According to r²SCAN, yttrium lutetium vanadium oxide (YLuV2O8) in No. 82 has a ΔEf of -3.3 eV/atom. According to PBEsol, manganese rhodium fluoride (MnRhF6) in No. 148 (cell parameters taken from CoRhF6) has an average nearest-neighbor distance ⟨dNN⟩ of 1.921 Å and an average of the 6 shortest interatomic distances from the Mn site of 1.914 Å.